{"compound": "TiRhCu", "space_group": "C2/c", "system": "+4.5% biaxial strain in the (010) plane, other dimensions held", "method": "r²SCAN", "mean distance to the nearest neighbour [Å]": 2.588, "shortest distance from Rh to its first shell of neighbours [Å]": 2.570, "longest distance from Rh to its first shell of neighbours [Å]": 3.128}